DFT results

With r²SCAN, we obtain for BaMnP2Se8 (space group P-3) (remark: doubtful: the gap is so narrow that the bands may be crossed or inverted) a theoretical band gap of 0.09 eV.

With r²SCAN, we obtain for the (100) face of SrPdAuAs2 (strontium palladium gold arsenide) (space group P4/nmm) (slab thickness = 6.7 Å) a surface energy of 0.78 J/m2.

With HISS, we obtain for Zr5Ge3N (space group P63/mcm) a bulk modulus of 164 GPa.

Calculations on a nanosheet of Ge2STe (space group Pmc21) (2 monolayers) with rSCAN (remark: doubtful) yield an ionization energy of 4.52 eV.

With GGA-PBEsol, we obtain for the (110) surface of Ca5Mg (space group P4/mmm) (11.1 Å film) (remark: doubtful) a density of states within about 0.2 eV of the Fermi level of 1.232 states/eV per atom.

Calculations on the (100) surface of HgZnTe2 (space group Pmn21) (4.4 Å film) with GGA-PBEsol yield a surface energy of 0.20 J/m2.

With vdW-DF3-opt2, we obtain for Mg3WN3 (magnesium tungsten nitride) (space group Cmcm) a density of states within about 0.4 eV of the Fermi level of 0.061 states/eV per atom.

Calculations on Mn3Fe3Ni intermetallic (space group R3m) with r²SCAN (remark: doubtful: the cell isn't fully relaxed) yield a density of states within about 0.4 eV of the Fermi level of 0.818 states/eV per atom, a spin polarisation near the Fermi level of -34.03 % and a largest spin moment on one atom of 3.587 μB.

With GGA-PBEsol, we obtain for the (110) face of La8Zn intermetallic (space group I4/mmm) (slab thickness = 22.6 Å) a surface energy of 0.82 J/m2.

Calculations on the (110) face of Mg5Rh4In intermetallic (space group P4/mmm) (slab thickness = 6.6 Å) with GGA-PBEsol (remark: doubtful) yield a density of states within about 0.2 eV of the Fermi level of 0.757 states/eV per atom.

Calculations on a full-Heusler TiPd2Sn(110) slab (slab thickness = 4.5 Å) with TM (remark: doubtful: it includes the strain energy of another functional's geometry) yield a surface energy of 1.63 J/m2.

With BLYP, we obtain for the neutral V_{Ta} defect in TaWSi4 (tantalum tungsten silicide) (space group C2/m) (36-atom simulation cell, with respect to the elemental phases) (remark: doubtful: it includes the strain energy of another functional's geometry) a defect formation energy of 2.88 eV.

Calculations on the neutral V_{Si} defect (site 7 of 8) in HfTiNi2Si8 (hafnium titanium nickel silicide) (space group P1) (36 atoms per supercell) with r²SCAN+rVV10 yield a density of states within about 0.4 eV of the Fermi level of 0.386 states/eV per atom.

With HSE, we obtain for an AgPbSeF(100) slab (space group P4/nmm) (slab thickness = 12.3 Å) a mean distance to the nearest neighbour of 2.493 Å, a distance between the film's outermost nuclei of 10.72 Å and a shortest distance between two atoms of 2.229 Å.

Calculations on Si substituting for In in Ge2BiInTe5 (space group P3m1) (1 in 4) with HSE yield a density of states within about 0.4 eV of the Fermi level of 0.168 states/eV per atom.

With GGA-PBEsol, we obtain for P substituting for Pd in kotulskite (PdTe) (space group P63/mmc) (1 in 16) a substitution energy of 1.58 eV.